Calculated properties

Within PET-OMat-S (machine-learned potential), intermetallic Nb₆Re₇ (#166) is found to have an energy of formation of -0.15 eV per atom.

Within LDA, SrAu3Ga2 (P6/mmm) is found to have an energy of formation of -0.52 eV per atom.